Computed values

According to r2SCAN meta-GGA, MnPd2Cu [Fm-3m] has a computed band gap of 0.0 eV.